Formula & Symmetry & System & Method & Remark & Result \\
\hline
zinc-blende GaAs & F4̄3m & chlorine atom occupying an arsenic lattice site (ClAs), M_tot = 1 μ_B at q = +1, M_tot = 0 μ_B at q = 0 & HISS & one charge is never the lowest (negative U) & generalised configuration coordinate offset ΔQ between the +1 and 0 charge states 13.38 amu^½ Å; largest shift in atomic position between the relaxed +1 and 0 charge states 0.92 Å \\
amorphous gallium zinc oxide with an atomic Ga:Zn ratio of 5:1 & - & O atom (bonded to 3 Ga at 1.82 to 1.95 Å), pristine, quenched model 7 & r2SCAN with semicore states & such values missed their lab check; a learned potential made the glass & nuclear quadrupole coupling constant C_Q of ¹⁷O 4.55 MHz \\
shorted capacitor of tetragonal (P4mm) BaTiO₃ (001) on SrO-ended SrRuO₃(001) and under SrO-ended SrVO₃(001) & - & 17 cation planes thick, ending in TiO2, cubic perovskite SrRuO3 and cubic perovskite SrVO3 strained to fit the film, abrupt single-domain model, polarized away from the top interface & LDA on r2SCAN+rVV10 geometries & not checked against measurements; sensitive to spin; a band edge is near the Fermi level in r2SCAN+rVV10, so carriers may spill into the film & out-of-plane electric field Ez inside the film (negative if antiparallel to P) -1.2 MV/cm \\
adsorbate-free Ta (110) facet & - & C atom (in CH3; bonded to 3 H, and to 3 Ta of the surface) of reacted AlMe3 (split into C2H5Al (on Ta), H (on Ta) and CH3 (on Ta)), adsorbed at an areal density of 0.81/nm² & PBEsol ΔSCF on r2SCAN+rVV10 geometries & not checked against measurements; other products may be lower & ΔBE(C 1s) vs. C bonded to 3 H and Al in AlMe3(g) (adsorbate-free surface work function added) -0.43 eV \\
bilayer PbCl₂ in the CdI₂ structure, parallel, AbC BcA stacked & - & site letters run upward through the stack, cations lowercase and anions uppercase & r2SCAN+rVV10 & - & vdW gap d_vdW (atomic plane to atomic plane) 2.618 Å; rigid-layer shear mode frequency 21.4 cm-1; ω_LBM (rigid layers) 27.4 cm-1 \\
aqueous conversion of [Cd(C3H3O4)(H2O)5]⁺ (octahedral, singlet, ligand bound by 1 carboxyl O, protonated at carboxyl O) to [Cd(C3H3O4)(H2O)4]⁺ (octahedral, singlet, ligand bound by 2 carboxyl O, protonated at carboxyl O) & - & balanced by liquid water; ligand, in any protonation state: malonate & LC-ωPBE-D3(BJ)/SMD//B3LYP-D4 with no outer waters & not checked against measurements & Gibbs energy change under standard-state conditions at 25 °C 9.4 kJ/mol \\
reaction between H₂O₂ and In(OH)₂(NHInF₂(H₂O))(H₂O) in water yielding InF₂(OOH)(H₂O) and In(OH)₂(NH₂)(H₂O) & - & in pure water, 1 M undissociated molecules, continuum solvation only & LC-ωPBE-D3(BJ)/SMD//B3LYP-D4 & checked against only a few measurements & free-energy change ΔG from reactants to products at 25 °C 28.4 kJ/mol \\
SiH3SiH2 adsorbed on Ru/Si-terminated CsCl-type RuSi(110) precovered with 12.3 O per nm² & - & 0.97 nm² cell & optB88-vdW//rev-vdW-DF2 & the same calculation in rev-vdW-DF2 missed its lab check on clean surfaces; the surface itself rearranges; the layer rearranges into a lower form than its reference; the search may have missed a lower arrangement of the layer; may include a further rebuilding of the surface & E_f (vs. SiH₄(g), H₂(g)) -0.16 eV \\
AlV₂C & P6₃/mmc & molybdenum atom occupying a vanadium lattice site (Mo_V) & r2SCAN & - & Mo magnetic moment 0 μ_B; defect relaxation volume 3.2 Å³; shortest molybdenum-carbon distance 2.08 Å \\
the reaction Ni(acac)2* → Ni(acac)* + acac* on Al/Ni-terminated NiAl(110) precovered with 1.2 acac per nm² & - & 1.64 nm² cell, acac: acetylacetonate & r2SCAN+rVV10//rev-vdW-DF2 & the same calculation in rev-vdW-DF2 missed its lab check on clean surfaces' barriers; the barrier may be far too high, as the path may not begin at the reactant's lowest pose; the path may rise further; only an estimate, as no saddle converged & Ea from the adsorbed reactant 0.83 eV; saddle-point energy with respect to the gaseous reactant -1.56 eV \\
Si(111), with one OH on each top Si atom & - & reaction O-H* + SiH3(NiPr2) → O-SiH3* + HNiPr2 (first ligand exchange), 1.15 nm² cell & HSE06-D3(BJ)//r2SCAN+rVV10 with a CCSD(T) cluster correction & r2SCAN+rVV10 missed its lab check on barriers & forward barrier from the adsorbed state 0.42 eV; barrier height measured from the separated reactants -0.15 eV; reverse barrier height measured from the adsorbed product state 1.02 eV; effective barrier with desorption included (largest climb from any state to a later one along the reaction path) 0.42 eV \\
bare monoclinic-phase HfO₂ (001) substrate & - & surface Hf atom (bonded to 4 O, and to O of the adsorbate; 0.9 Å below the adsorbate-free surface's top heavy atom) beside reacted Si(OEt)4 (split into C6H15O3Si (on Hf and O) and C2H5O (on Hf)), adsorbed at an areal density of 0.95/nm² & HSE06 ΔSCF on r2SCAN+rVV10 geometries & its lab check passed, but had no case like this; the surface is metastable, as it has a lower form; its calibration, in a metal, may not carry over; other products may be lower; less sure for a transition metal in a compound & Hf 4f7/2 core-level binding energy (CLBE, from the surface's pre-adsorption vacuum level, aligned to one measured peak) 22.34 eV \\
gas-phase ion-pair formation e⁻ + SnHEt3 → SnHEt2⁻ + C2H5⁺ + e⁻ & - & - & CCSD(T)//ωB97X-D3(BJ) & not checked against measurements & minimum energy thermochemically required for the reaction at 0 K 9.18 eV \\
entrance-channel complex of the gas-phase protolysis reaction Cu(acac)2 + (CH₃)₃CNH₂ = Cu((CH₃)₃CNH)(acac) + Hacac & - & doublet; Hacac: acetylacetone (enol), acac: acetylacetonate & r2SCAN-D4//ωB97X-D3(BJ) & not checked against measurements & relative enthalpy at 298 K (vs. separated reactants) -49.8 kJ/mol \\
Nb₂N & P3̄1m & solute Os atoms, Δμi ≤ 0 and vacancy E_f ≥ 0 as the only bounds on the rich limits, no limits from other compounds & RPBE on r2SCAN geometries & the same calculation in r2SCAN missed its lab check & equilibrium activation energy for diffusion by the Nb vacancy mechanism, relative to its most stable site (Nb-rich limit) 5.09 eV; activation energy for Nb-vacancy-mediated diffusion at equilibrium under N-rich conditions, referenced to the most stable site 3.87 eV \\
bare TiN (100) substrate & - & O atom (in C5O5W; bonded to C, and to Ti of the surface; one of 4 alike) of the adsorbed product of the step W(CO)6 → W(CO)5* + CO*, adsorbed at an areal density of 0.86/nm² & r2SCAN ΔSCF on r2SCAN+rVV10 geometries & its lab check passed, but had no case like this; the program warned about the relaxation's electronic state; the product may have lower forms & O 1s core-level binding energy relative to EF (calibrated against one experimental peak) 532.94 eV \\
(Bi, Sc) co-substituted perovskite SrTiO₃ (1 Bi on Sr sites and 1 Sc on Ti sites per 8 formula units) & - & one quasi-random cell, stress-free, space group R3, pseudocubic axes a ≤ b ≤ c & PBEsol on r2SCAN+rVV10 geometries & not checked against measurements & average titanium Born charge along a 6.34 e; bb component of the Born effective charge tensor averaged over Ti sites 6.34 e; average Born effective charge of Ti along the c axis 6.34 e; average scandium Born charge along a 4.66 e; bb component of the Born effective charge tensor averaged over Sc sites 4.66 e; average Born effective charge of Sc along the c axis 4.66 e \\
Ag atom migration along the coincidence-matched Ir(111)/TiN(111) heterointerface with Ti-terminated TiN & - & 16:13 coincidence cell, rotation angle 13.9°, TiN strained by 0.8% and 0.8% & RPBE & the same calculation in r2SCAN missed its lab check; an idealized interface; metastable, as the host can rebuild around the defect & segregation energy from the energetically most favorable site in bulk iridium (negative if exothermic) -0.38 eV \\
gas-phase dissociative electron attachment e⁻ + MoCpCl(CO) → MoCl(CO) + Cp⁻ & - & - & CCSD(T)//ωB97X-D3(BJ) & not checked against measurements; some of this molecule's thresholds have a large triples correction & minimum energy thermochemically required for the reaction at 0 K 2.15 eV \\
a free-standing (001) film of 6 cation layers cut from α-PbO2-type (Pbcn) TiO2 & - & indexed on a 4.5 × 5.5 × 4.9 Å cell, 2×1 cell, with 3 H2O taken up on each face per 50 Å² cell & one-shot HSE06 on r2SCAN+rVV10 orbitals and geometries & not checked against measurements; sensitive to the arrangement of H; one-shot gaps come out too wide in this compound; the k-mesh can miss a band edge & mean of the top- and bottom-surface EAs 2.68 eV; calculated E_gap (counting any surface states) 4.59 eV \\
diamond-cubic Ge & Fd-3m & S on Ge's site next to a vacancy of Ge, at the measured lattice, charge 0 & r2SCAN & the ground state's spin is unsure & Bader charge on a single Ge atom at 5.0 Å from the defect centre -0.02 e; Bader charge on a single Ge atom at 5.9 Å from the defect centre -0.01 e \\
insertion HfCl₄(g) + SiHCl(g) → Hf(SiHCl₂)Cl₃(g) & - & - & ωB97X-D3(BJ) & the bond is only partly broken in the product & ΔS of reaction at 1 bar and 298 K -150.4 J/(mol K); zero-point energy difference (products minus reactants) 9.4 kJ/mol \\
amorphous SiO₂ on an amorphous InGaZnO₄ substrate (structural model 2) & - & O atom (bonded to 1 Si at 1.60 Å and 1 In at 2.08 Å with an angle of 135°; 2.4 Å from the defect's centre; 0.7 Å into the amorphous SiO2 from the interface) at interstitial H (charge +1; 0.6 Å into the amorphous InGaZnO4 from the interface) in a stack & HSE06 & one small model of the interface; atoms move off their sites & ground-state IAO charge of O -0.91 e \\
Ta₄N₃ & I4/mmm & diffusion of interstitial sodium, defect rock salt, vacancies ordered & r2SCAN & - & QB(Na, TS) from Bader charge analysis 0.71 e; magnetic moment of Na at the transition state 0 μ_B; relaxation volume ΔV_rel at the transition state 18.7 Å³; shortest Na–N separation in the transition-state geometry 1.96 Å; shortest Na–Ta separation in the transition-state geometry 2.29 Å \\
theta-TaN & P6̄m2 & phosphorus-vacancy pair (PN–VN), most stable configuration on the diffusion path & RPBE & a rival form or path lies close; a doubtful electronic state; not checked against measurements & P_min, lowest principal value of the elastic dipole tensor Pij (P > 0 for expansion) 21.6 eV; intermediate eigenvalue of the elastic dipole tensor (positive for lattice expansion) 21.6 eV; highest principal component of the elastic dipole tensor, P_max (positive for expansion of the host) 22.3 eV \\
zincite (ZnO) & - & molybdenum atom occupying a zinc lattice site (MoZn), charge +2, spin 1, about C3v symmetry, nucleus: O with 3 Zn at 2.03 Å and 1 Mo at 2.08 Å, 2.08 Å from the atom with the most spin & r2SCAN on HSE06 geometries & - & nuclear quadrupole coupling constant of ¹⁷O -0.95 MHz; Voronoi spin population of the atom 0.087 electrons \\
ZrHfO₄ & Pc & magnesium-tungsten pair (MgHf–WHf), polar orthorhombic phase, Hf and Zr in alternate (001) planes, charge -1, spin 1/2, about C1 symmetry, nucleus: Hf with 7 O at 2.03 to 2.26 Å, 3.81 Å from the atom with the most spin & HSE06 & hardly checked against measurements for such a metal; the isotropic part lacks core polarization & ¹⁷⁷Hf HFC principal value Aii (lowest in magnitude) 3.00 MHz; intermediate-magnitude principal value of the ¹⁷⁷Hf hyperfine tensor 3.12 MHz; ¹⁷⁷Hf principal hyperfine coupling constant (largest in magnitude) 4.08 MHz \\
IrSi & Pnma & vacancy-assisted cobalt migration, at an Ir lattice site with a paired Ir vacancy, cell axes ordered b < a < c & r2SCAN & this method missed its lab check & diffusion activation energy at constant vacancy concentration 2.88 eV \\
amorphous indium gallium zinc oxide with an atomic ratio of In:Ga:Zn = 10:1:1 & - & Zn atom (bonded to 5 O; to 4 O without the defect; 2.49 Å from the defect) at interstitial H (charge +1; as a hydroxyl; nearest metals Zn at 2.5 Å, In at 2.7 Å, In at 2.8 Å, In at 2.8 Å and In at 3.4 Å) & r2SCAN & such values missed their lab check; a learned potential made the glass & ⁶⁷Zn quadrupole coupling constant (C_Q) -15.6 MHz; quadrupolar asymmetry parameter ηQ 0.78 \\
hydrolytic Si–O cleavage facilitated by aqueous F⁻ in a Si(OSiH₃)₂F-OSiH₃ cluster representing SiO₂ & - & explicit solvation by 3 further H2O, 1 mol dm⁻³ etchant, by an associative mechanism & r2SCAN-D4/SMD//B3LYP-D4 & this method missed its lab check & Gibbs free energy of the fourth intermediate (adduct) relative to the separated reactants at 25 °C 34.0 kJ/mol; G_rel of the 4th TS (Si–O bond-breaking step, 25 °C, separated reactants as reference) 42.6 kJ/mol \\
Ge–Ge bond rupture on HF₂⁻ attack in aqueous medium (germanium represented by the cluster GeH₂(GeH₃)–GeH₃) & - & extra explicit H2O: 6, etchant: 1 mol/L, pathway: direct, no adduct & PBE0-D3(BJ)/SMD//B3LYP-D4 & this method missed its lab check; no saddle was found, so a constrained structure stands in for it & free energy of the first TS referenced to the isolated reactants, Ge-F forming, Ge-Ge breaking, 2 H transferred, T = 25 °C 155.9 kJ/mol \\
OsSi & Pm3̄m & suspended 0.87 nm diameter [111]-oriented nanowire, Os₁₂Si₁₂ per period, 24 atoms in total & r2SCAN & not checked against measurements & E − E_bulk per atom at 0 K 0.869 eV atom⁻¹; energy relative to bulk, normalised to the nominal surface area (T = 0 K) 2.39 J/m^2 \\